First-principles data

Q: What does r2SCAN on r2SCAN+rVV10 geometries give for a surface Zn atom (bonded to 3 O, and to F of the adsorbate; 1.0 Å below the adsorbate-free surface's top heavy atom; Zn-O 1.92 to 1.97 Å, Zn-adsorbate F 1.97 Å) beside the adsorbed product of the step WF5* → WF4* + F* (earlier: WF6 dissociates at its bond to F) on pristine (10-10)-oriented slab of wurtzite-phase ZnO (surface concentration Γ = 0.75 nm⁻²) (remark: the product may have lower forms)?
A: The ground-state Bader charge of Zn is 1.34 e and the Zn Bader charge (core-hole state, incl. hole charge) is 1.93 e.

Task: estimate the DD-PBE0 on HSE06 geometries result for O on As's site next to Te on As's site in zinc-blende GaAs in F-43m (charge +1, spin 1/2, about C1 symmetry, nucleus: O with 3 Ga at 1.97 to 2.02 Å, part of the defect, 3.04 Å from the atom with the most spin) (remark: this charge is never the stable one).
Answer: a_iso(¹⁷O) -153 MHz, uniaxial hyperfine constant b of the oxygen-17 nucleus (A∥ = a + 2b) -5.41 MHz, CQ(¹⁷O) 6.67 MHz and spin density integrated over the atom's Voronoi cell 0.084 electrons

Task: estimate the r2SCAN result for interstitial Ni in 4H-SiC in P63mc (4H polytype, charge +1, 1 unpaired electron) (remark: rough, as its electronic state depends on the k-points).
Answer: shortest Ni–C distance around Ni (×2) 1.94 Å, longitudinal force constant ΦL(Ni–C) for the 2 C atoms nearest to Ni 10.2 eV/Å², distance between Ni and its 3rd closest C neighbor 1.94 Å, k_stretch(Ni–C) for the 3rd nearest C 11.8 eV/Å², interatomic distance r(Ni–C) to the 4th closest C atom 2.06 Å and bond-stretching force constant k between Ni and its 4th closest C atom 6.4 eV/Å²

Task: estimate the HISS + transition-state theory with a kT/h prefactor result for an O-vacancy center near the dielectric/semiconductor interface of HfO2/SiO2/s-Si0.5Ge0.5(001) (strained to Si) (1.1 Å into the amorphous SiO2 from interface 1, the upper (001) face of Si0.5Ge0.5 against SiO2, total charge 0, reaction: Si-Si + H2O → Si-OH + H-Si) (remark: one path at one site in one model; may include a change elsewhere in the stack; not checked against measurements).
Answer: log10 of the ZPE-corrected forward rate constant in s⁻¹ at 125 °C 8.6, log10 of the ZPE-corrected forward rate constant in s⁻¹ at 400 °C 10.6, decadic logarithm of the ZPVE-corrected rate constant of the reverse reaction in s⁻¹ at 125 °C -27.4 and decadic logarithm of the ZPVE-corrected rate constant of the reverse reaction in s⁻¹ at 400 °C -10.7

Q: What does binary-encounter-Bethe (BEB) theory on G0W0 levels//ωB97X-D3(BJ) give for gaseous ZnO (name: zinc monoxide) (remark: not checked against measurements; spin-contaminated)?
A: The electron impact energy at maximum σ_ion is 95 eV.

Task: estimate the LDA on r2SCAN+rVV10 geometries result for a free film of α-PbO2-type (Pbcn) TiO2 (with water at a chemical potential of -1.0 eV from a free molecule's energy at 0 K, from bulk and surface energies alone) (remark: the same calculation in r2SCAN+rVV10 missed its lab check; probably wrong, as the bulk phases come out in the wrong order; rough under about 2 nm).
Answer: thickness above which it is more stable than the rutile (P42/mnm) phase (at that phase's density) 0.92 nm

Q: What does optB88-vdW//rev-vdW-DF2 give for the dissociation of adsorbed CH3CNC(CH2)CH2 into adsorbed CH2C(CH2)NCCH2 and H on the Co/Si-terminated CoSi2(110) surface (remark: the same calculation in rev-vdW-DF2 missed its lab check; the surface itself rearranges)?
A: The intrinsic activation energy of the surface step, from the adsorbed reactant is 0.68 eV.

Task: estimate the RPBE result for diffusion of the pair of substitutional W and a vacancy on Al sites in bulk L12 Al3Sc (remark: not checked against measurements).
Answer: activation energy for migration 2.18 eV

Task: estimate the r2SCAN result for substitutional O on the As site next to substitutional Be on the Al site in zinc-blende aluminum arsenide in F-43m (charge 0, C3v symmetry, local vibrational mode: the 2nd highest of 7, 2-fold degenerate).
Answer: harmonic ¹⁶O → ¹⁸O isotope shift for the defect O atom -19.0 1/cm

Q: What does ωB97M-V/C-PCM//B3LYP-D4 give for the aqueous cleavage of the Si-O bond of SiH2(SiH3)-OH (a cluster model of silicon) by acid hydrolysis with H3O⁺ (microsolvated by 3 extra waters, 1 mol/L etchant, associative route) (remark: this method missed its lab check; probably too high, as the hydronium must stay beside the bond)?
A: The ΔG‡ at 25 °C (maximum rise in G from the reactants or any prior minimum) is 45.4 kJ/mol and the decadic logarithm of the Eyring–Polanyi rate per bond in s⁻¹ at 25 °C with etchant at 1 mol dm⁻³ is 4.8.

Task: estimate the DD-PBE0 on HSE06 geometries result for substitutional Ga on the Sn site next to substitutional Al on the Sn site in tetragonal rutile tin dioxide (charge -1, spin 1/2, about Cs symmetry, nucleus: Al with 6 O at 1.87 to 2.09 Å, part of the defect, 2.09 Å from the atom with the most spin).
Answer: e²qQ/h of ²⁷Al -3.24 MHz and spin density integrated over the atom's Voronoi cell -0.007 electrons

Q: What does G0W0@ωB97X-D3(BJ)//ωB97X-D3(BJ) give for gaseous WF2Cl (name: chlorodifluorotungsten) (remark: not checked against measurements)?
A: The EB of occupied level 7 (numbered from the HOMO, degenerate levels grouped) is 13.9 eV, the EB of occupied level 8 (numbered from the HOMO, degenerate levels grouped) is 15.3 eV, the EB of occupied level 9 (numbered from the HOMO, degenerate levels grouped) is 15.9 eV, the EB of occupied level 10 (numbered from the HOMO, degenerate levels grouped) is 16.3 eV, the EB of occupied level 11 (numbered from the HOMO, degenerate levels grouped) is 16.7 eV and the EB of occupied level 12 (numbered from the HOMO, degenerate levels grouped) is 25.1 eV.

Task: estimate the HSE06 on r2SCAN geometries result for a Ga atom (bonded to 4 O; 3.64 Å from the defect) at interstitial H (charge +1; as a hydroxyl; nearest metals Zn at 2.3 Å, Zn at 2.4 Å, Zn at 2.5 Å, Zn at 2.6 Å and In at 2.8 Å) in non-crystalline In–Ga–Zn oxide with [In]:[Ga]:[Zn] = 1:3:6 (remark: such values missed their lab check; a learned potential made the glass; includes a lasting rearrangement of the glass).
Answer: ⁷¹Ga QCC (C_Q) 19.0 MHz

Q: What does r2SCAN+rVV10 on rescaled rev-vdW-DF2 geometries give for one Cu atom in Ti(0001) (substitutional site, top surface layer) (remark: the same calculation in rev-vdW-DF2 missed its lab check on pure metals; magnetic, but relaxed without spin)?
A: The Cu_Ti defect formation energy with chemical potentials from solid Cu and solid Ti is -0.38 eV and the ΔE_seg (this site minus the equivalent site at 4.5 Å depth) is -0.54 eV.

Q: What does LDA give for a bilayer of GaSe-type GaInS2 (S-Ga-In-S from the bottom) on GaSe in AbbA BaaB stacking (registry given bottom first, anions in caps, strained to a shared lattice constant a) (remark: not checked against measurements)?
A: The vdW gap d_vdW (atomic plane to atomic plane) is 3.067 Å, the out-of-plane potential difference (top minus bottom, in vacuum) is -399.5 mV, the frequency of the shearing vibration between rigid layers is 14.2 1/cm and the rigid-layer LBM frequency is 27.7 1/cm.

Task: estimate the HSE06 on r2SCAN+rVV10 geometries result for wurtzite AlN alloyed with Si at 2.08% of the metal sites and C at 2.08% of the non-metal sites (fully relaxed Al47SiCN47 supercell, one special quasi-random structure) (remark: this method missed its lab check).
Answer: calculated band gap Eg (counting any defect levels) 5.11 eV